compound, space group, method, magnetic moment [Bohr magnetons per atom]
CsCeTiS4, No. 11, r²SCAN+rVV10, 0.14
Tl2NbBr6, No. 14, r²SCAN+rVV10, 0.11
BaSr2Np3N8, No. 160, r2SCAN meta-GGA, 0.07
CaLa3Ge2, No. 26, r2SCAN meta-GGA, 0.48
ordered K0.5Li0.5PuO2, No. 63, r2SCAN meta-GGA, 0.00
Rb2KPu3O12, No. 166, r²SCAN+U, 0.06
ordered Hf0.25Ti0.75, No. 59, r2SCAN meta-GGA, 0.00
AmTiO3Cl, No. 12, r2SCAN meta-GGA, 1.00